Calculated properties

With r²SCAN, we obtain for Y2Ir2Ga3 (#12) (remark: metallic, and in good metals electrons carry most of the heat) a bulk over shear modulus of 2.37, a longitudinal sound speed of 4.34 km/s, a transverse sound speed of 2.26 km/s, a mean sound speed of 2.53 km/s, a Debye temperature of 283 K and a minimum lattice thermal conductivity of 0.70 W/(m K). Calculations on TaNb6Rh (#38) with r²SCAN (remark: metallic, and in good metals electrons carry most of the heat) yield a bulk over shear modulus of 2.78, a longitudinal sound speed of 5.37 km/s, a transverse sound speed of 2.65 km/s, a mean sound speed of 2.97 km/s, a Debye temperature of 342 K and a minimum lattice thermal conductivity of 0.88 W/(m K). With r²SCAN+U, we obtain for ZnVP2O7 (#2) a bulk over shear modulus of 1.56, a longitudinal sound speed of 6.21 km/s, a transverse sound speed of 3.65 km/s, a mean sound speed of 4.04 km/s, a Debye temperature of 540 K and a minimum lattice thermal conductivity of 1.5 W/(m K). With r²SCAN+rVV10, we obtain for C18H8CuF4N2O4 (#2) a bulk over shear modulus of 3.45, a longitudinal sound speed of 3.50 km/s, a transverse sound speed of 1.60 km/s, a mean sound speed of 1.81 km/s, a Debye temperature of 249 K and a minimum lattice thermal conductivity of 0.80 W/(m K). Calculations on V3Mn2Al2 (R-3m) with r²SCAN (remark: metallic, and in good metals electrons carry most of the heat) yield a bulk over shear modulus of 1.21, a longitudinal sound speed of 6.64 km/s, a transverse sound speed of 4.16 km/s, a mean sound speed of 4.59 km/s, a Debye temperature of 571 K and a minimum lattice thermal conductivity of 1.5 W/(m K). With r²SCAN, we obtain for V2Ir3Pt3 (Pm) (remark: metallic, and in good metals electrons carry most of the heat) a bulk over shear modulus of 2.27, a longitudinal sound speed of 5.09 km/s, a transverse sound speed of 2.68 km/s, a mean sound speed of 3.00 km/s, a Debye temperature of 369 K and a minimum lattice thermal conductivity of 0.99 W/(m K). With r²SCAN, we obtain for BaSr(SeO3)2 (#148) a bulk over shear modulus of 2.54, a longitudinal sound speed of 4.10 km/s, a transverse sound speed of 2.08 km/s, a mean sound speed of 2.34 km/s, a Debye temperature of 266 K and a minimum lattice thermal conductivity of 0.67 W/(m K). Calculations on Sr3CaSe4 (Cmmm) with r²SCAN+rVV10 yield a bulk over shear modulus of 1.51, a longitudinal sound speed of 4.55 km/s, a transverse sound speed of 2.70 km/s, a mean sound speed of 2.99 km/s, a Debye temperature of 289 K and a minimum lattice thermal conductivity of 0.58 W/(m K).